First-principles data

At the MACE-MPA-0 (machine-learned potential) level, hexagonal SrCsSb (space group P63/mmc) shows a formation energy from the elements of -0.67 eV/atom. According to SevenNet-0 (machine-learned potential), tetragonal In2Sc6CN (space group P4/mmm) has a formation energy from the elements of -0.94 eV/atom. At the r2SCAN meta-GGA level, tetragonal Co6MnTi (space group P4/mmm) (remark: doubtful) shows a formation energy from the elements of -0.09 eV/atom. At the vdW-DF3-opt2 level, monoclinic ordered In0.6Al0.4Sb0.6As0.4 (space group Cm) (remark: doubtful: it includes the strain energy of another functional's geometry) shows a formation energy from the elements of -0.20 eV/atom.